[HSE06 ΔSCF on r2SCAN geometries] a-In-Zn-O (cation ratio In:Zn = 1:5), O atom (of a hydroxyl; neighbours Zn at 2.01 Å (which has 4 O), Zn at 2.06 Å (4 O), In at 2.17 Å (5 O); H at 0.999 Å; 1.0 Å from the defect) at an O vacancy holding two H (charge +2; as one H on metal and a hydroxyl; the missing O was bonded to 4 Zn; nearest metals Zn at 1.9 Å, Zn at 2.0 Å, Zn at 2.2 Å, Zn at 2.4 Å and Zn at 2.7 Å) (remark: a learned potential made the glass; without the cell's charged background, about 0.2 eV higher per unit of positive charge): O 1s core-level binding energy shift relative to the O average in the defect-free film = 1.54 eV